Simulation summary

[r2SCAN+rVV10] rhombohedral NaLiSc2Te4 (sodium lithium scandium telluride) in R-3m, no. 166: volume = 27 Å^3/atom
[r2SCAN] cubic Co-Pt compound Co3Pt in Pm-3m, no. 221: formation energy per atom = -0.1 eV per atom
[r2SCAN] cubic bismuth oxide (Bi2O3) in P2_13, no. 198: ρ_calc = 8.11 g/cm3, energy of cohesion = 3.82 eV per atom; vs measured: Bi2O3 (P21/c): cohesive energy = 1735.6 kJ/mol (298 K, enthalpy of atomisation at 298.15 K); Bi2O3 (bismite, P21/c): density = 9.37 g/cm³
[r2SCAN+U+rVV10] pyrochroite Mn(OH)2 in P-3m1: formation energy per atom = -1.5 eV per atom; vs measured: formation enthalpy = -693.5 kJ/mol, or -1.438 eV/atom (298 K)